Formula, Space group, System, Functional, Remark, Result
silver, Fm-3m, Zn_Ag at the ISF on the (111) plane, RPBE on rescaled r2SCAN geometries (VASP), not checked against measurements, "segregation energy (on the site nearest the fault plane, negative if bound) -0.005 eV"
pristine anatase TiO2(101), -, "ordered monolayer of the thiol C12H23F3S (R-SH → RS* + H*, R = 12,12,12-trifluorododecyl, H* on a surface anion), 3.88 × 10¹⁴ molecules/cm², 3 per cell", optB88-vdW on rev-vdW-DF2 geometries, "not checked against measurements; protons moved, so the layer isn't quite the equation's product", "reaction energy per molecule (from the uncoated surface and the gas, negative if favourable) -2.20 eV"